Q: What does DFT-PBEsol give for V2Al (I4/mcm)?
A: The bulk modulus is 153 GPa.